{"compound": "InGaZnO4 in a low-density amorphous state at 5.24 g/cm³", "system": "O atom (bonded to 3 In and 1 Zn at 1.93 to 2.45 Å), defect-free, quenched sample 1", "method": "HSE06 on r2SCAN geometries", "remark": "such values missed their lab check; a learned potential made the glass", "C_Q(¹⁷O) [MHz]": 3.77}